With r²SCAN on HSE06 geometries, we obtain for a pair made of a N-on-O substitution and a Ca-on-Hf substitution in m-hafnium(IV) oxide (charge 0, spin 1/2, on the O site with 3 Hf at a mean 2.08 Å, about C1 symmetry, nucleus: O with 3 Hf at 2.02 to 2.12 Å, 2.61 Å from the atom with the most spin) an eQV_zz/h at the ¹⁷O nucleus of 0.54 MHz and a ∫(ρ↑ − ρ↓) dV over the atom's Voronoi cell of 0.016 electrons.